DFT results

abstraction reaction HfI₄ + GeH₃ → HfI₃ + GeH₃I in the gas phase; ωB97X-D3(BJ); transition-state entropy at 298 K and 1 bar (relative to the separated reactants, doublet path): -151.0 J/(mol K); zero-point contribution to the transition-state enthalpy (relative to the separated reactants, doublet path): 10.4 kJ/mol
gas-phase oxygen transfer Cu(acac) + N2O → CuO(acac) + N2, acac: acetylacetonate; ωB97X-D3(BJ); transition-state entropy at 298 K and 1 bar (relative to the separated reactants, triplet path, step 1 of 2): -140.4 J/(mol K); zero-point contribution to the transition-state enthalpy (relative to the separated reactants, triplet path, step 1 of 2): 0.3 kJ/mol
gas-phase protolysis Mo((CH3)3CN)2Cl2 + N2H4 → Mo((CH3)3CN)2(NH2NH)Cl + HCl; ωB97X-D3(BJ); transition-state entropy at 298 K and 1 bar (relative to the separated reactants, singlet path, step 2 of 2): -165.3 J/(mol K); zero-point contribution to the transition-state enthalpy (relative to the separated reactants, singlet path, step 2 of 2): -6.9 kJ/mol
gas-phase protolysis Co(EtCp)2 + HI → Co(EtCp)I + EtCpH, EtCpH: 1-ethylcyclopentadiene; ωB97X-D3(BJ); transition-state entropy at 298 K and 1 bar (relative to the separated reactants, doublet path, step 1 of 2): -153.6 J/(mol K); zero-point contribution to the transition-state enthalpy (relative to the separated reactants, doublet path, step 1 of 2): 3.4 kJ/mol
the gas-phase ligand exchange TaH2Br3 + AlH3 → TaH3Br2 + AlH2Br; ωB97X-D3(BJ); transition-state entropy at 298 K and 1 bar (relative to the separated reactants, singlet path, step 1 of 2): -157.8 J/(mol K); zero-point contribution to the transition-state enthalpy (relative to the separated reactants, singlet path, step 1 of 2): 14.4 kJ/mol
ligand redistribution HfCl₄(g) + SiF₄(g) → HfCl₃F(g) + SiClF₃(g); ωB97X-D3(BJ); transition-state entropy at 298 K and 1 bar (relative to the separated reactants, singlet path): -152.2 J/(mol K); zero-point contribution to the transition-state enthalpy (relative to the separated reactants, singlet path): 1.9 kJ/mol
gas-phase abstraction Ir(acac)(CO)2 + O → Ir(CH3C(O)CHC(CH2)O)(CO)2 + OH, acac: acetylacetonate; ωB97X-D3(BJ); transition-state entropy at 298 K and 1 bar (relative to the separated reactants, triplet path, step 2 of 2): -111.7 J/(mol K); zero-point contribution to the transition-state enthalpy (relative to the separated reactants, triplet path, step 2 of 2): -16.0 kJ/mol
the gas-phase oxidative addition Ir(Me-amd)(CO) + H2 → IrH2(Me-amd)(CO), Me-amd: N,N'-dimethylacetamidinate; ωB97X-D3(BJ); transition-state entropy at 298 K and 1 bar (relative to the separated reactants, singlet path, step 2 of 2): -119.4 J/(mol K); zero-point contribution to the transition-state enthalpy (relative to the separated reactants, singlet path, step 2 of 2): 15.9 kJ/mol
the gas-phase protolysis WH2Cp2 + PH3 → WH2(PH2)Cp + CpH; ωB97X-D3(BJ); transition-state entropy at 298 K and 1 bar (relative to the separated reactants, singlet path, step 2 of 2): -149.7 J/(mol K); zero-point contribution to the transition-state enthalpy (relative to the separated reactants, singlet path, step 2 of 2): 2.3 kJ/mol
gas-phase insertion reaction of SiF₂ with MoBr₄ giving Mo(SiBrF₂)Br₃; ωB97X-D3(BJ); transition-state entropy at 298 K and 1 bar (relative to the separated reactants, triplet path, step 2 of 2): -162.5 J/(mol K); zero-point contribution to the transition-state enthalpy (relative to the separated reactants, triplet path, step 2 of 2): 6.0 kJ/mol
gas-phase ligand exchange Sc(Me-amd)Cp2 + SiH2Cl2 → ScCp2Cl + SiH2ClN(C(CH3)(NCH3))(CH3), Me-amd: N,N'-dimethylacetamidinate; ωB97X-D3(BJ); transition-state entropy at 298 K and 1 bar (relative to the separated reactants, singlet path, step 2 of 2): -234.9 J/(mol K); zero-point contribution to the transition-state enthalpy (relative to the separated reactants, singlet path, step 2 of 2): 13.5 kJ/mol
the gas-phase ligand exchange IrF6 + Ga(CH3)3 → Ir(CH3)F5 + Ga(CH3)2F; ωB97X-D3(BJ); transition-state entropy at 298 K and 1 bar (relative to the separated reactants, quartet path, step 2 of 2): -142.7 J/(mol K); zero-point contribution to the transition-state enthalpy (relative to the separated reactants, quartet path, step 2 of 2): -0.3 kJ/mol